Computed values

Compound & Symmetry & System & Functional & Density of states within about 0.4 eV of the Fermi level [states/eV per atom] \\
\hline
rhombohedral Al$_{2}$Ti$_{5}$N$_{3}$ & R$\bar{3}$m & neutral Al on the Ti site (site 2 of 3), 40-atom simulation cell & PBEsol & 0.443 \\